{"compound": "Hf3Pt3Sb4", "space_group": "I-43d", "method": "r²SCAN", "ρ_calc [g/cc]": 12.85, "decomposition energy (negative if stable) [meV atom⁻¹]": 100, "crystal binding energy relative to isolated atoms [eV atom⁻¹]": 5.42}
{"compound": "C14 Al2Hf", "method": "r²SCAN", "ρ_calc [g/cc]": 7.56, "decomposition energy (negative if stable) [meV atom⁻¹]": -52, "crystal binding energy relative to isolated atoms [eV atom⁻¹]": 5.06, "N(E_F) [per eV per atom]": 0.28, "experiment": "density = 7.532 g/cm³ (X-ray)"}
{"compound": "B2La3N3Ni2", "space_group": "I4/mmm", "method": "r²SCAN", "ρ_calc [g/cc]": 7.06, "decomposition energy (negative if stable) [meV atom⁻¹]": 14, "crystal binding energy relative to isolated atoms [eV atom⁻¹]": 5.93, "N(E_F) [per eV per atom]": 0.35, "experiment": "density = 6.942 g/cm³ (tetragonal, calculated from X-ray cell)"}
{"compound": "Ca10F2O24S3Si3", "space_group": "Pm", "method": "r²SCAN", "ρ_calc [g/cc]": 3.14, "decomposition energy (negative if stable) [meV atom⁻¹]": 14, "crystal binding energy relative to isolated atoms [eV atom⁻¹]": 5.68, "experiment": "Ca10F2O24S3Si3 (fluorellestadite, P63/m): density = 3.03 g/cm³"}
{"compound": "FeInSn", "space_group": "Fddd", "method": "r²SCAN", "ρ_calc [g/cc]": 8.20, "decomposition energy (negative if stable) [meV atom⁻¹]": 108, "crystal binding energy relative to isolated atoms [eV atom⁻¹]": 3.33, "N(E_F) [per eV per atom]": 0.33}
{"compound": "BaO6Sr5", "space_group": "C2/m", "method": "r²SCAN", "ρ_calc [g/cc]": 5.20, "decomposition energy (negative if stable) [meV atom⁻¹]": 16, "crystal binding energy relative to isolated atoms [eV atom⁻¹]": 5.26}
{"compound": "Mg9Si5", "space_group": "P63/m", "method": "r²SCAN", "ρ_calc [g/cc]": 2.20, "decomposition energy (negative if stable) [meV atom⁻¹]": 70, "crystal binding energy relative to isolated atoms [eV atom⁻¹]": 2.89}
{"compound": "Mo2TaTi2", "space_group": "I4/mmm", "method": "r2SCAN+rVV10", "ρ_calc [g/cc]": 9.48, "decomposition energy (negative if stable) [meV atom⁻¹]": 53, "crystal binding energy relative to isolated atoms [eV atom⁻¹]": 6.12, "N(E_F) [per eV per atom]": 1.00}
{"compound": "C2GeTi3", "space_group": "P63/mmc", "method": "r²SCAN", "ρ_calc [g/cc]": 5.42, "decomposition energy (negative if stable) [meV atom⁻¹]": -9, "crystal binding energy relative to isolated atoms [eV atom⁻¹]": 6.48, "N(E_F) [per eV per atom]": 0.33, "experiment": "density = 5.55 g/cm³"}
{"compound": "K2NiF4-type O4Sr2Ti", "method": "r²SCAN", "ρ_calc [g/cc]": 5.01, "decomposition energy (negative if stable) [meV atom⁻¹]": -11, "crystal binding energy relative to isolated atoms [eV atom⁻¹]": 6.15, "experiment": "density = 4.7 g/cm³"}
{"compound": "Sb3AsTe6", "space_group": "P21/m", "method": "r2SCAN+rVV10", "ρ_calc [g/cc]": 5.96, "decomposition energy (negative if stable) [meV atom⁻¹]": 42, "crystal binding energy relative to isolated atoms [eV atom⁻¹]": 2.70}
{"compound": "Co5MgY12", "space_group": "Immm", "method": "r²SCAN", "ρ_calc [g/cc]": 5.05, "decomposition energy (negative if stable) [meV atom⁻¹]": 7, "crystal binding energy relative to isolated atoms [eV atom⁻¹]": 4.23, "N(E_F) [per eV per atom]": 0.76}
{"compound": "NaRbS", "space_group": "P4/nmm", "method": "r²SCAN", "ρ_calc [g/cc]": 2.80, "decomposition energy (negative if stable) [meV atom⁻¹]": -37, "crystal binding energy relative to isolated atoms [eV atom⁻¹]": 2.87}
{"compound": "O6SnTi2", "space_group": "P42/mnm", "method": "r²SCAN", "ρ_calc [g/cc]": 5.22, "decomposition energy (negative if stable) [meV atom⁻¹]": 39, "crystal binding energy relative to isolated atoms [eV atom⁻¹]": 6.10}
{"compound": "Ge2LuMn", "space_group": "Pbam", "method": "r²SCAN", "ρ_calc [g/cc]": 8.65, "decomposition energy (negative if stable) [meV atom⁻¹]": -15, "crystal binding energy relative to isolated atoms [eV atom⁻¹]": 4.38, "N(E_F) [per eV per atom]": 0.45}
{"compound": "PtSiSn", "space_group": "R-3m", "method": "PBEsol", "ρ_calc [g/cc]": 9.68, "decomposition energy (negative if stable) [meV atom⁻¹]": 26, "N(E_F) [per eV per atom]": 0.37}